Simulation summary

Crystal; Symmetry; Theory; Energy of formation [eV per atom]
MgCl6; P-1; r2SCAN+rVV10; -1.0
La4N3; R-3m; r2SCAN+rVV10; -1.4
In8Ag3Sr3; Immm; DFT (r2SCAN); -0.4
ZnCu2SiTeS3; Cm; DFT (r2SCAN); -0.5
GaZnAgSe3; C2221; r2SCAN+rVV10; -0.6
Au2Pd5Ta; I4/mmm; DFT (r2SCAN); -0.3
TiNiP; Pnma; DFT (r2SCAN); -1.1
Ac2TeSe; R-3m; r2SCAN+rVV10; -2.0
AuHf3N; Pm-3m; r2SCAN+rVV10; -1.0
AlZr2N; P63/mmc; r2SCAN+rVV10; -1.2
MoW7; P4/mmm; DFT (r2SCAN); 0.0
V8In7BiO28; C2; DFT (r2SCAN); -2.2
Al8Ag16B8OS31; P1; B3LYP; -0.7
Zr5O2; C2/c; DFT (r2SCAN); -1.7
NbWS4; Pmmn; rev-vdW-DF2; -1.0
ScSi3; Cmcm; DFT (PBEsol); -0.5